Calculated properties

| Compound | Symmetry | Case | Method | Remark | Result |
|---|---|---|---|---|---|
| Ta3NbMn2 | Fmm2 | - | MACE-MPA-0 (machine-learned potential) | - | formation energy -0.07 eV/atom |
| ZnSn2O5 | Cmcm | - | DFT-PBEsol | without LO-TO splitting | highest zone-center phonon frequency 723 cm-1 |
| ScInAu₂Se₃S | P1, No. 1 | - | DFT-r2SCAN | - | static dielectric constant 16.0 |
| Cd2Cu5O7 | R3m | - | DFT-PBEsol | - | density of states within about 0.4 eV of the Fermi level 0.865 states/eV per atom |
| NiTa | P4/nmm, No. 129 | biaxially strained by +1.5% in the (001) plane | vdW-DF | - | lowest optical phonon at the zone centre (negative if imaginary) 132.4 cm⁻¹ |
| SnGe2STe2 | P3m1 | at 2 GPa | PET-OMAD-S (machine-learned potential) | - | mean lattice thermal conductivity at 300 K 1.688 W/(m K); lattice thermal conductivity across the c axis at 300 K 1.644 W/(m K); lattice thermal conductivity along the c axis at 300 K 1.774 W/(m K); mean lattice thermal conductivity at 300 K with a single isotope of each element 1.697 W/(m K) |
| lanthanum orthoantimonate (LaSbO₄) | I4₁/a, No. 88 | - | DFT-r2SCAN | - | theoretical smallest direct gap 3.423 eV |
| YZrP2 | P4/mmm | - | DFT-r2SCAN | - | formation energy -1.66 eV/atom |
| B20 chromium monogermanide | P2₁3, No. 198 | - | MACE-MPA-0 (machine-learned potential) | - | lowest optical phonon at the zone centre (negative if imaginary) 108.5 cm⁻¹ |
| La2Y2PSbBi2 | P2/m | -1.2% biaxial strain in the (100) plane | optB88-vdW | - | density of states within about 0.2 eV of the Fermi level 0.155 states/eV per atom |
| AgNa₃I₃Br | Pm-3m, No. 221 | - | DFT-r2SCAN | - | formation energy -1.35 eV/atom |
| Co₅Ti | P-62m, No. 189 | - | PET-OMat-S (machine-learned potential) | - | volume 11.4 Å³/atom |